[HSE06] monoclinic C7H7ClCoN2O4 (C2/c): high-frequency relative permittivity = 2.75, refraction index = 1.66, birefringence = 0.205, reflectance in the transparent region below the gap = 0.061, α_e = 19.5 Å³ per formula unit
[r2SCAN] cubic Ni7Pt (Fm-3m) (remark: without LO-TO splitting): maximum zone-center phonon frequency (no LO-TO splitting) = 298 cm^-1